Formula, Symmetry, System, Theory, Remark, Result
InGaZnO4 (space group R3m) with 4% Ti substitution on the In sublattice (4.9×10²⁰ cm⁻³), -, "crystalline, separate Ga and Zn layers, periodic dopants (q = 0), undoped r2SCAN cell, w/o SOC", TASK on r2SCAN geometries, "the same calculation in HSE06 missed its lab check; dopant states pin the Fermi level, so the carrier count is an estimate", "BM shift (undoped host, RBA, same electron density n) 0.651 eV; m*_opt (undoped host, rigid bands, same electron concentration) 0.359 m₀; unscreened free-carrier plasma energy from rigid filling of the undoped host's conduction bands to the same electron concentration 1.26 eV"
diamond cubic elemental silicon, No. 227, "substitutional Cu atom, net charge -1 e", HSE06 (partly with r2SCAN force constants) + T-matrix, "not checked against measurements; rough, as its electronic state depends on the k-points; the force constants are rough", lowest phonon scattering resonance frequency (sharp or broad) from phase-shift analysis 2.3 THz
β-Si3N4(0001) with a NH2 coverage of 6.0 nm⁻² and a NH coverage of 6.0 nm⁻², -, "etch step (*N)HfF3 + HCl(g) → *NH + HfClF3(g) (HCl breaking the last Hf-N back bond; once the site has reacted with 2 HF; Hf in place of the reacting Si atom; the site also has a dative bond to *NH2), A = 1.50 nm² per surface cell", rev-vdW-DF2//r2SCAN+rVV10, r2SCAN+rVV10 missed its lab check on barriers; a higher saddle may lie on the way, activation energy from the adsorbed state 1.67 eV; energy of the transition state relative to the isolated reactants 0.68 eV; reverse reaction barrier with the products still adsorbed 2.06 eV; overall barrier including desorption (largest rise from any state to a later one) 1.84 eV
reaction N2H4* → NH2NH* + H* on Ru(10-15) precovered with 0.6 p-cymene per nm², -, "1.69 nm² cell, cymene: p-cymene", optB88-vdW//rev-vdW-DF2, the same calculation in rev-vdW-DF2 missed its lab check on clean surfaces' barriers; the search may have missed a lower arrangement of the layer; the clean surface's cell may differ in width, "transition-state energy relative to that on the clean surface, both referenced to the gas phase 0.06 eV"
reaction Mo((CH3)3CN)2(N(CH3)2)2* → Mo(CH3C(CH2)(CH3)N)((CH3)3CN)(N(CH3)2)2* + H* on Si-terminated tetragonal MoSi2(112) precovered with 4.8 Cl per nm², -, lateral cell area: 1.65 nm², rev-vdW-DF2, "this method missed its lab check on clean surfaces' barriers; the surface itself rearranges; the layer rearranges into a higher form than its reference, and a lower one may exist; it binds differently on the clean surface", "transition-state energy relative to that on the clean surface, both referenced to the gas phase 1.60 eV"
interstitial O near the interface of amorphous SiO2 on amorphous InGaZnO4 (model 2), -, "0.4 Å into the amorphous SiO2 from interface 2, bonded to 2 O at charge +2, bonded to 1 Si + 2 Zn at charge -2", r2SCAN meta-GGA, one site in one model; the same calculation in HSE06 missed its lab check, U_eff (q = +1) 0.22 eV
intermediate in the aqueous oxidation of the Si-Sb bond of SiF3-SbH2 (a cluster model of antimony-doped silicon) by H2O2, -, "3 further explicit waters, etchant at 1 mol/L, multistep oxidation; at this point: adduct", B3LYP-D4/C-PCM, -, Si–Sb(leaving group) distance 2.619 Å; d(Si–O) of the new bond 1.796 Å; angle θ between the newly formed bond and the bond to the leaving group (LG) 86 °
bare AlN(11-20), -, "reaction CBr4(g) → CBr3* + Br* (dissociative adsorption; CBr3 goes to the N atom and Br to the Al atom) at two bonded surface atoms (bare Al and bare N), lateral cell size 1.07 nm²", r2SCAN+rVV10, -, change in outward dipole moment per cell from the pre-reaction to the post-reaction surface (any gaseous product removed) -0.05 e Å
"Si3H8 on the CH3O-modified NbSi2(10-12) slab (silicon termination, initial CH3O surface density 7.8 per nm²)", -, lateral cell area: 1.53 nm², rev-vdW-DF2, this method missed its lab check on clean surfaces; the surface itself rearranges; an adsorbed state may be short-lived; it may split as it lands; it binds differently on the clean surface, coverage-induced change in adsorption energy from the clean surface (positive if weaker) 1.16 eV
polar orthorhombic (Pca21) HfO2 with Y on 6.25% of the cation sites and V on 6.25% of the cation sites, -, "stress-free, one quasi-random Hf28Y2V2O64 cell, single domain, axis 1 the long one and 3 along the polarization as counted from fluorite", r2SCAN meta-GGA, not checked against measurements, 31 component of the piezoelectric stress tensor e -3.58 C/m²; 32 component of the piezoelectric stress tensor e -2.37 C/m²; 15 component of the piezoelectric stress tensor e -0.66 C/m²; 24 component of the piezoelectric stress tensor e 0.69 C/m²
interstitial H at the (011) twin boundary in monoclinic HfO2, -, "charge +1, one solute atom per 1.13 nm²", r2SCAN meta-GGA, not checked against measurements; no finite-size charge correction; the two grains differ in potential, lowest segregation energy relative to an interstitial site in bulk HfO2 (negative = favored) -0.36 eV
Mo (molybdenum), No. 229, substitutional Be atom, optB86b-vdW on r2SCAN geometries, not checked against measurements, heat of solution of Be from bulk beryllium 0.57 eV